- amorphous In-Ga oxide (In:Ga = 1:1), Ga atom (bonded to 4 O; 3.88 Å from the defect) at an O vacancy with one H 3.7 Å away (charge -1; as H on metal; the missing O was bonded to 1 In and 2 Ga; the metals nearest to the vacant site are In at 1.5 Å, In at 2.0 Å, In at 2.4 Å, In at 3.3 Å and Ga at 3.3 Å): r2SCAN meta-GGA (remark: such values missed their lab check; a learned potential made the glass; it may ionize in a larger cell; metals trap two of the electrons, and in HSE06 such forms are almost never as stable as charge +1) quadrupole coupling C_Q of ⁷¹Ga 25.8 MHz, field-gradient asymmetry η 0.43
- amorphous oxide of Ga and Zn in the atomic ratio 1:1, Ga atom (bonded to 4 O; 2.43 Å from the defect) at interstitial H (charge -1; as a hydroxyl; nearest metals Ga at 2.4 Å, Ga at 2.6 Å, Zn at 2.7 Å, Ga at 2.8 Å and Ga at 2.8 Å): HSE06 on r2SCAN geometries (remark: such values missed their lab check; a learned potential made the glass; metals trap two of the electrons) quadrupole coupling C_Q of ⁷¹Ga 20.5 MHz
- amorphous In-Ga-Zn oxide (In:Ga:Zn = 1:1:4), Ga atom (with a share of the trapped electrons; neighbours O at 1.81, 1.84 and 1.87 Å; nearest metal In at 2.65 Å; 2.96 Å from the defect) at interstitial H (charge -1; as a hydroxyl; nearest metals Zn at 2.5 Å, Zn at 2.7 Å, Zn at 2.8 Å, Zn at 2.8 Å and Ga at 3.0 Å): HSE06 on r2SCAN geometries (remark: such values missed their lab check; a learned potential made the glass; metals trap two of the electrons, and in HSE06 such forms are almost never as stable as charge +1) quadrupole coupling C_Q of ⁷¹Ga 17.3 MHz, field-gradient asymmetry η 0.71
- amorphous oxide of Ga and Zn in the atomic ratio 1:2, Ga atom (bonded to 4 O; 2.46 Å from the defect) at interstitial H (charge +1; as a hydroxyl; nearest metals Zn at 2.3 Å, Zn at 2.4 Å, Ga at 2.5 Å, Zn at 2.5 Å and Zn at 2.5 Å): HSE06 on r2SCAN geometries (remark: such values missed their lab check; a learned potential made the glass) quadrupole coupling C_Q of ⁷¹Ga -13.1 MHz
- non-crystalline Ga2O3, Ga atom (neighbours O at 1.85, 1.88 and 1.88 Å; H at 1.66 Å; nearest metal Ga at 2.97 Å; 1.66 Å from the defect) at an O vacancy holding two H (charge 0; as two H on metals; the missing O was bonded to 3 Ga; nearest metals Ga at 1.8 Å, Ga at 1.9 Å, Ga at 2.0 Å, Ga at 2.8 Å and Ga at 3.2 Å): r2SCAN meta-GGA (remark: such values missed their lab check; a learned potential made the glass) quadrupole coupling C_Q of ⁷¹Ga -13.8 MHz, field-gradient asymmetry η 0.61
- amorphous oxide of Ga and Zn in the atomic ratio 5:1, Ga atom (neighbours O at 1.89, 1.90, 1.97 and 2.01 Å; H at 1.62 Å; nearest metal Ga at 2.97 Å; 1.62 Å from the defect) at an O vacancy holding two H (charge 0; as two H on metals; the missing O was bonded to 3 Ga; nearest metals Ga at 1.7 Å, Ga at 1.9 Å, Ga at 2.0 Å, Ga at 3.2 Å and Zn at 3.2 Å): LAK on r2SCAN geometries (remark: such values missed their lab check; a learned potential made the glass; includes a lasting rearrangement of the glass) quadrupole coupling C_Q of ⁷¹Ga -18.7 MHz, field-gradient asymmetry η 0.78
- amorphous oxide of In and Ga in the atomic ratio 1:5, Ga atom (bonded to 5 O; 3.82 Å from the defect) at an O vacancy holding one H (charge +1; as H on metal; the missing O was bonded to 3 Ga; nearest metals Ga at 1.7 Å, Ga at 2.1 Å, Ga at 2.2 Å, Ga at 3.4 Å and Ga at 3.6 Å): HSE06 on r2SCAN geometries (remark: such values missed their lab check; a learned potential made the glass; the structure isn't a minimum in HSE06) quadrupole coupling C_Q of ⁷¹Ga -20.7 MHz
- amorphous oxide of In and Ga in the atomic ratio 2:1, Ga atom (bonded to 5 O; 3.12 Å from the defect) at an O vacancy holding one H (charge -1; as H on metal; the missing O was bonded to 1 In and 2 Ga; nearest metals Ga at 1.7 Å, Ga at 1.9 Å, In at 1.9 Å, In at 3.2 Å and In at 3.3 Å): LAK on r2SCAN geometries (remark: such values missed their lab check; a learned potential made the glass; it may ionize in a larger cell; metals trap two of the electrons, and in HSE06 such forms are almost never as stable as charge +1) quadrupole coupling C_Q of ⁷¹Ga 10.9 MHz
- amorphous InGaZnO_x (In/Ga/Zn molar ratio 1/4/1), Ga atom (bonded to 4 O at 1.81 to 1.88 Å) (the lower in coupling of 2 such), defect-free, quenched sample 4: LAK on r2SCAN geometries (remark: such values missed their lab check; a learned potential made the glass) quadrupole coupling C_Q of ⁷¹Ga 16.5 MHz
- amorphous In-Ga-Zn oxide (In:Ga:Zn = 3:2:1), Ga atom (bonded to 5 O; 3.46 Å from the defect) at an O vacancy holding one H (charge +1; as H on metal; the missing O was bonded to 3 In and 1 Ga; nearest metals In at 2.1 Å, In at 2.3 Å, In at 2.3 Å, Ga at 2.4 Å and Ga at 3.7 Å): r2SCAN meta-GGA (remark: such values missed their lab check; a learned potential made the glass) quadrupole coupling C_Q of ⁷¹Ga -28.0 MHz, field-gradient asymmetry η 0.36
- amorphous In-Ga-Zn oxide (In:Ga:Zn = 2:1:2), Ga atom (bonded to 4 O; 3.81 Å from the defect) at an O vacancy (charge 0; the missing O was bonded to 3 In and 1 Zn; nearest metals In at 1.7 Å, Zn at 1.8 Å, In at 2.1 Å, In at 2.6 Å and Zn at 3.5 Å): LAK on r2SCAN geometries (remark: such values missed their lab check; a learned potential made the glass) quadrupole coupling C_Q of ⁷¹Ga -16.4 MHz
- amorphous oxide of In and Ga in the atomic ratio 1:2, Ga atom (bonded to 4 O; 2.83 Å from the defect) at interstitial H (charge +1; as a hydroxyl; nearest metals Ga at 2.2 Å, Ga at 2.4 Å, Ga at 2.7 Å, Ga at 2.7 Å and Ga at 2.8 Å): HSE06 on r2SCAN geometries (remark: such values missed their lab check; a learned potential made the glass; includes a lasting rearrangement of the glass) quadrupole coupling C_Q of ⁷¹Ga 20.2 MHz
- non-crystalline InGaZnO4, Ga atom (bonded to 4 O; 3.54 Å from the defect) at interstitial H (charge +1; as a hydroxyl; nearest metals Ga at 2.3 Å, In at 2.5 Å, Zn at 2.5 Å, In at 2.8 Å and In at 3.4 Å): HSE06 on r2SCAN geometries (remark: such values missed their lab check; a learned potential made the glass; includes a lasting rearrangement of the glass) quadrupole coupling C_Q of ⁷¹Ga -14.2 MHz
- amorphous oxide of Ga and Zn in the atomic ratio 2:1, Ga atom (neighbours O at 1.81, 1.81, 1.82 and 2.00 Å; nearest metal Ga at 2.76 Å; 2.07 Å from the defect) at an O vacancy (charge +2; the missing O was bonded to 2 Ga and 1 Zn; nearest metals Ga at 2.1 Å, Zn at 2.1 Å, Ga at 2.5 Å, Zn at 2.8 Å and Ga at 3.1 Å): LAK on r2SCAN geometries (remark: such values missed their lab check; a learned potential made the glass; includes a lasting rearrangement of the glass) quadrupole coupling C_Q of ⁷¹Ga 40.8 MHz, field-gradient asymmetry η 0.39
- amorphous In-Ga-Zn oxide (In:Ga:Zn = 1:3:2), Ga atom (bonded to 4 O; 3.24 Å from the defect) at an O vacancy with one H 3.9 Å away (charge -1; as H on metal; the missing O was bonded to 2 Ga and 1 Zn; the metals nearest to the vacant site are Zn at 1.2 Å, Ga at 1.8 Å, Ga at 2.2 Å, Zn at 3.1 Å and Zn at 3.6 Å): HSE06 on r2SCAN geometries (remark: such values missed their lab check; a learned potential made the glass; metals trap two of the electrons, and in HSE06 such forms are almost never as stable as charge +1; includes a lasting rearrangement of the glass) quadrupole coupling C_Q of ⁷¹Ga -18.9 MHz
- amorphous InGaZnO_x (In/Ga/Zn molar ratio 4/1/1), Ga atom (bonded to 5 O; 3.86 Å from the defect) at interstitial H (charge -1; as H on metal; nearest metals Zn at 1.6 Å, In at 2.4 Å, Ga at 2.9 Å, In at 3.0 Å and In at 3.0 Å): LAK on r2SCAN geometries (remark: such values missed their lab check; a learned potential made the glass; usually not the lowest form at this charge) quadrupole coupling C_Q of ⁷¹Ga 16.5 MHz